Computed values

Compound; Space group; Method; Result
CP2Ru2Sr2; C2/m, #12; r²SCAN; "unscreened plasma energy of free electrons 3.29 eV; least unscreened plasma energy over polarisations 1.91 eV; lowest plasmon 15.62 eV; sunlight absorbed by an opaque piece 55 %; daylight through a 10 nm film 35 %; width of hyperbolic range 0.00 eV"
Mn3ZnC2; P63/mmc; r²SCAN; "unscreened plasma energy of free electrons 2.77 eV; least unscreened plasma energy over polarisations 2.71 eV; lowest plasmon 12.53 eV; plasmonic quality −ε1/ε2 at 633 nm 0.09; sunlight absorbed by an opaque piece 45 %; daylight through a 10 nm film 25 %"
AgCu2AlSe4; I-42m; r²SCAN; "unscreened plasma energy of free electrons 2.84 eV; least unscreened plasma energy over polarisations 2.72 eV; lowest plasmon 1.93 eV; width of clear window above plasmon 1.43 eV; sunlight absorbed by an opaque piece 54 %; daylight through a 10 nm film 92 %"
Pd2Si2U; I4/mmm, #139; r²SCAN; "unscreened plasma energy of free electrons 2.99 eV; least unscreened plasma energy over polarisations 2.68 eV; lowest plasmon 15.91 eV; plasmonic quality −ε1/ε2 at 633 nm 0.18; sunlight absorbed by an opaque piece 44 %; daylight through a 10 nm film 33 %"
In6KZn; P4/mmm, #123; r²SCAN; "unscreened plasma energy of free electrons 3.98 eV; least unscreened plasma energy over polarisations 2.77 eV; lowest plasmon 10.63 eV; plasmonic quality −ε1/ε2 at 633 nm 0.41; sunlight absorbed by an opaque piece 30 %; daylight through a 10 nm film 20 %"
PSb2Te3Y6; C2/m, #12; r2SCAN+rVV10; "unscreened plasma energy of free electrons 2.61 eV; least unscreened plasma energy over polarisations 2.23 eV; lowest plasmon 1.42 eV; width of clear window above plasmon 0.00 eV; sunlight absorbed by an opaque piece 61 %; daylight through a 10 nm film 53 %"
CuZnZr4; P4/mcc, #124; r²SCAN; "unscreened plasma energy of free electrons 2.70 eV; least unscreened plasma energy over polarisations 2.56 eV; lowest plasmon 16.05 eV; plasmonic quality −ε1/ε2 at 633 nm 0.39; sunlight absorbed by an opaque piece 35 %; daylight through a 10 nm film 23 %"
PtYZn; P-62m, #189; r²SCAN; "unscreened plasma energy of free electrons 3.87 eV; least unscreened plasma energy over polarisations 3.25 eV; lowest plasmon 13.11 eV; plasmonic quality −ε1/ε2 at 633 nm 0.37; sunlight absorbed by an opaque piece 39 %; daylight through a 10 nm film 34 %"
Ca4Pb3Tl; P4/mmm, #123; r²SCAN; "unscreened plasma energy of free electrons 5.87 eV; least unscreened plasma energy over polarisations 3.67 eV; lowest plasmon 11.72 eV; plasmonic quality −ε1/ε2 at 633 nm 2.3; sunlight absorbed by an opaque piece 25 %; daylight through a 10 nm film 56 %"
Ge2Ni4Sc2Si2Zr; Immm, #71; r²SCAN; "unscreened plasma energy of free electrons 2.79 eV; least unscreened plasma energy over polarisations 2.14 eV; lowest plasmon 17.53 eV; sunlight absorbed by an opaque piece 47 %; daylight through a 10 nm film 25 %; width of hyperbolic range 0.00 eV"
AuPd7Sb2; I4/mmm, #139; r²SCAN; "unscreened plasma energy of free electrons 5.29 eV; least unscreened plasma energy over polarisations 4.94 eV; plasmonic quality −ε1/ε2 at 633 nm 0.40; sunlight absorbed by an opaque piece 35 %; daylight through a 10 nm film 29 %; width of hyperbolic range 0.00 eV"
MoNbRu; P4/nmm, #129; r²SCAN; "unscreened plasma energy of free electrons 4.61 eV; least unscreened plasma energy over polarisations 4.19 eV; lowest plasmon 11.17 eV; plasmonic quality −ε1/ε2 at 633 nm 0.01; sunlight absorbed by an opaque piece 35 %; daylight through a 10 nm film 10 %"
CIrLa; P42/mmc, #131; r²SCAN; "unscreened plasma energy of free electrons 5.01 eV; least unscreened plasma energy over polarisations 2.99 eV; plasmonic quality −ε1/ε2 at 633 nm 0.07; sunlight absorbed by an opaque piece 47 %; daylight through a 10 nm film 39 %; mean interband ε2 from 800 to 2500 nm 16"
Sc2NiGa3; Cm; r²SCAN; "unscreened plasma energy of free electrons 3.36 eV; least unscreened plasma energy over polarisations 3.04 eV; lowest plasmon 14.58 eV; sunlight absorbed by an opaque piece 45 %; daylight through a 10 nm film 27 %; width of hyperbolic range 0.00 eV"
SrCaPtAg; F-43m; r²SCAN; "unscreened plasma energy of free electrons 5.04 eV; lowest plasmon 9.80 eV; plasmonic quality −ε1/ε2 at 633 nm 0.44; sunlight absorbed by an opaque piece 43 %; daylight through a 10 nm film 37 %; mean interband ε2 from 800 to 2500 nm 9.5"
RhPt2Zn; P4/mmm; r²SCAN; "unscreened plasma energy of free electrons 5.66 eV; least unscreened plasma energy over polarisations 3.64 eV; plasmonic quality −ε1/ε2 at 633 nm 0.35; sunlight absorbed by an opaque piece 30 %; daylight through a 10 nm film 17 %; width of hyperbolic range 0.00 eV"
B2 TiPt; Pm-3m; r²SCAN; "unscreened plasma energy of free electrons 6.27 eV; lowest plasmon 11.23 eV; plasmonic quality −ε1/ε2 at 633 nm 0.58; sunlight absorbed by an opaque piece 37 %; daylight through a 10 nm film 54 %; mean interband ε2 from 800 to 2500 nm 35"
Ag2AlAu4; Cmmm, #65; r²SCAN; "unscreened plasma energy of free electrons 6.96 eV; least unscreened plasma energy over polarisations 5.95 eV; plasmonic quality −ε1/ε2 at 633 nm 1.6; sunlight absorbed by an opaque piece 20 %; daylight through a 10 nm film 31 %; width of hyperbolic range 0.00 eV"
BaSr; P-6m2, #187; r²SCAN; "unscreened plasma energy of free electrons 1.52 eV; least unscreened plasma energy over polarisations 1.33 eV; lowest plasmon 4.41 eV; width of clear window above plasmon 0.19 eV; plasmonic quality −ε1/ε2 at 633 nm 0.13; sunlight absorbed by an opaque piece 47 %"
AgBaS4Sn2; Cmcm, #63; r2SCAN+rVV10; "unscreened plasma energy of free electrons 2.16 eV; least unscreened plasma energy over polarisations 1.64 eV; lowest plasmon 13.98 eV; sunlight absorbed by an opaque piece 69 %; daylight through a 10 nm film 49 %; width of hyperbolic range 0.07 eV"
HfPtSi2; Cmcm, #63; r²SCAN; "unscreened plasma energy of free electrons 3.43 eV; least unscreened plasma energy over polarisations 2.74 eV; lowest plasmon 19.95 eV; sunlight absorbed by an opaque piece 43 %; daylight through a 10 nm film 23 %; width of hyperbolic range 0.00 eV"
Au4Si3Y2Zn; P-4m2, #115; r²SCAN; "unscreened plasma energy of free electrons 4.89 eV; least unscreened plasma energy over polarisations 4.58 eV; lowest plasmon 15.11 eV; sunlight absorbed by an opaque piece 43 %; daylight through a 10 nm film 27 %; width of hyperbolic range 0.00 eV"
CaSi3; I4/mmm; r²SCAN; "unscreened plasma energy of free electrons 4.58 eV; least unscreened plasma energy over polarisations 2.94 eV; lowest plasmon 15.61 eV; plasmonic quality −ε1/ε2 at 633 nm 0.16; sunlight absorbed by an opaque piece 37 %; daylight through a 10 nm film 22 %"
C14 NdRe2; -; r²SCAN; "unscreened plasma energy of free electrons 3.64 eV; lowest plasmon 15.93 eV; plasmonic quality −ε1/ε2 at 633 nm 0.17; sunlight absorbed by an opaque piece 34 %; daylight through a 10 nm film 16 %; width of hyperbolic range 0.00 eV"